- Ga3CuPd4Sr2 (P-4m2, No. 115), Zn-for-Pd substitution (site 1 of 3), 6.25% Zn substitution: r²SCAN DOS near E_F (about ±0.4 eV) 0.450 states/eV per atom
- InPdTiZr (P4mm, No. 99): r²SCAN average volume per atom 18.6 A^3/atom
- ZnNiYSi2 (I-4m2, No. 119), neutral Zn self-interstitial, 25-atom host supercell: GGA-PBEsol DOS near E_F (about ±0.4 eV) 0.235 states/eV per atom
- Hf3Ge2 (P4/mbm, No. 127), W-for-Ge substitution, 1 of 12 replaced: rev-vdW-DF2 (remark: doubtful: it includes the strain energy of another functional's geometry) substitution energy E_sub 2.72 eV
- NiTa8B6 (Amm2, No. 38), short dopant–dopant distance: PET-OMAD-S (machine-learned potential) binding energy E_b of the defect pair (negative for attraction) 0.018 eV
- Ge7C (P-43m), neutral Ge vacancy (next to 4 Ge), 32-atom cell: r²SCAN mean radial shift ⟨Δr⟩ of the defect's first neighbours (negative if inward) -0.348 Å, max. displacement of host atoms 0.400 Å
- RuMo (C2, No. 5), (100) face, 10.5 Å thick film: r²SCAN workfunction 4.27 eV
- Al2Ag2Co (I4mm, No. 107), (110) face, 14.6 Å thick film: r2SCAN+rVV10 (remark: doubtful: it includes the strain energy of another functional's geometry) surface energy γ 1.47 J m-2
- Pb3HgTe4 (Pm-3m, No. 221): PET-OMat-S (machine-learned potential) bulk elastic modulus 38 GPa
- HfTiCrN3 (P3m1, No. 156): vdW-DF2 (remark: not the ground state) DOS near E_F (about ±0.4 eV) 0.377 states/eV per atom, spin polarization near E_F -2.63 %, largest atomic spin magnetic moment 2.422 μ_B
- AlAgAuY (F-43m, No. 216): GGA-PBEsol stiffness matrix element C44 12.39 GPa, ν_H 0.438, polycrystalline longitudinal elastic wave velocity v_l 3.671 km s⁻¹, speed of sound (shear waves, polycrystal) 1.219 km s⁻¹, θ_D from elastic constants 154.7 K
- Rh3NbTi2 (P4/mmm, No. 123), neutral Rh vacancy defect (14-fold site), 24-atom host supercell: GGA-PBEsol DOS near E_F (about ±0.4 eV) 0.872 states/eV per atom